Formula, Space group, System, Theory, Remark, Result
K3Ag3Sb2, R-3m, -, PBEsol+D3, doubtful: it includes the strain energy of another functional's geometry, energy of formation -0.23 eV per atom
monoclinic Al1 As1 Ga2 N2, No. 8, on the lattice of Ga2AlN2P, r²SCAN, -, lowest optical phonon at the zone centre (negative if imaginary) 106.5 cm⁻¹